Simulation summary

GGA-PBEsol gives W2AlGaSe8 in Cm a bulk modulus of 66 GPa.
r2SCAN-L predicts that an iron-on-ruthenium substitution in KRuO3 in R-3m (1 in 8) has a density of states within about 0.4 eV of the Fermi level of 0.334 states/eV per atom, a spin polarisation near the Fermi level of -8.18 %, a net spin moment of the cell of 1.964 μB and a largest spin moment on one atom of 1.353 μB.
GGA-PBEsol gives Ta4NbV3W4Mo4 in Amm2 a formation energy of -0.09 eV/atom.
rev-vdW-DF2 predicts that Hf2SeTe3 in P-3m1 has a volume of 29.2 Å³/atom.
r²SCAN gives Zr3Ti3Sn2Si in P-62m a lattice constant a of 7.284 Å and a lattice constant c of 3.882 Å.
HISS gives Ti4NbC4 in I4/m a density of states within about 0.4 eV of the Fermi level of 0.279 states/eV per atom.
r²SCAN gives Se substituting for Br in Cs2CuBrCl6 in I4/mmm (1 in 4) a mean distance from the doped site to its 2 nearest neighbours of 2.369 Å and a change in volume per atom of -3.477 %.
r2SCAN-L predicts that Ta4NbIr5 in P4/mmm (remark: doubtful: it includes the strain energy of another functional's geometry) has a formation energy of -0.58 eV/atom.
GGA-PBEsol predicts that the Si4CGe3 (11-20) surface in P3m1 (9.2 Å film) has a surface energy of 0.51 J/m2.
LDA predicts that CsCrTe2 in R-3m (remark: doubtful: it includes the strain energy of another functional's geometry) has a formation energy of -0.46 eV/atom.
r²SCAN gives the (101) surface of La3Zn2 in I4/mmm (7.3 Å film) a mean distance to the nearest neighbour of 3.073 Å, a distance between the film's outermost nuclei of 6.398 Å and a shortest distance between two atoms of 3.004 Å.
GGA-PBEsol predicts that Hg substituting for Al in Ga3AlN2P2 in Amm2 (1 in 4) (remark: doubtful) has a substitution energy of 2.78 eV.
PBEsol+DMFT predicts that Mg substituting for Fe in MnFe2Si in Fm-3m (1 in 16) has a largest lasting moment of a d shell in the paramagnet of 2.753 μB and a largest instantaneous moment of a d shell of 3.073 μB.
HSE12s gives Pd6CuGa5 in P2/m a density of states within about 0.4 eV of the Fermi level of 0.304 states/eV per atom.
r²SCAN gives a cobalt-on-iron substitution in Fe3Ga in Pm-3n (1 in 24) a lattice constant a of 4.616 Å, a mean distance from the doped site to its 14 nearest neighbours of 2.680 Å and a change in volume per atom of -0.292 %.
mBEEF predicts that the Mg2YPd (001) surface in Cmcm (16.5 Å film) has a density of states within about 0.2 eV of the Fermi level of 0.500 states/eV per atom.
HSE06 predicts that an arsenic-on-phosphorus substitution (site 3 of 5) in In5Al2P5Sb2 in R3m (20% As) has a theoretical widest gap near the Fermi level of 0.234 eV and a theoretical gap between filled and empty levels of 0.234 eV.
HSE06 gives a phosphorus-on-nitrogen substitution (site 2 of 4) in YScN2 in P2/m (1 in 12) a substitution energy of 2.29 eV.
LAK predicts that the (110) face of gallium(III) arsenate (GaAsO4) in C222_1 (10.0 Å film) (remark: doubtful: it includes the strain energy of another functional's geometry) has a surface energy of 0.88 J/m2.
GGA-PBEsol predicts that Cs4Au2Cu2TeSe2S in P1 (remark: doubtful: it relaxed to a cell whose proportions differ from the given one's by over 8%) has a longitudinal speed of sound in a polycrystal of 2.113 km/s, a transverse speed of sound in a polycrystal of 1.058 km/s and an elastic Debye temperature of 105.6 K.
r2SCAN+D3(BJ)-ATM predicts that a neutral niobium vacancy (4-fold site) in BaNb5O8 in P4/m (28-atom cell) has a density of states within about 0.4 eV of the Fermi level of 0.244 states/eV per atom.
r²SCAN predicts that a neutral calcium vacancy in Ca2Cu4GaSi3 in P-4m2 (30-atom cell) has a mean outward shift of the defect site's first shell of neighbours of -0.018 Å and a largest shift of a host atom of 0.041 Å.
r²SCAN predicts that Te substituting for Se in cubic Na3PSe4 in I-43m (1 in 16) has a substitution energy of 0.62 eV.
r²SCAN gives MnSnNi6 in Fm-3m a Poisson's ratio (Hill average) of 0.296, a longitudinal speed of sound in a polycrystal of 5.686 km/s, a transverse speed of sound in a polycrystal of 3.062 km/s and an elastic Debye temperature of 445.0 K.